[RPBE] β-Ga2O3 (C2/m), (100) slab, 6.0 Å film (remark: doubtful: it includes the strain energy of another functional's geometry): surface energy = 0.31 J/m²
[PET-OMat-S (machine-learned potential)] Hf3CN2 (P-3m1), (10-10) surface, 5.6 Å film: surface energy = 2.53 J/m²
[SevenNet-l3i5 (machine-learned potential)] MgZnO2 (R-3m), (10-10) surface, 3.5 Å film: surface energy = 1.39 J/m²
[r²SCAN] PtNiAl3 (P3m1), (11-20) slab, 4.1 Å film: surface energy = 1.71 J/m²
[GGA-PBE] L10 MgIn, (110) slab, 11.6 Å film: surface energy = 0.54 J/m²
[CHGNet 0.3.0 (machine-learned potential)] KCrS2 (R-3m), (11-20) slab, 7.2 Å film: surface energy = 0.25 J/m²
[DFT-LDA] ScZr3Si4 (Imm2), (100) slab, 3.8 Å film (remark: doubtful: it includes the strain energy of another functional's geometry): surface energy = 2.57 J/m²
[r²SCAN+D3(BJ)] RbBiO2 (C2/c), (001) slab, 12.6 Å film: surface energy = 0.46 J/m²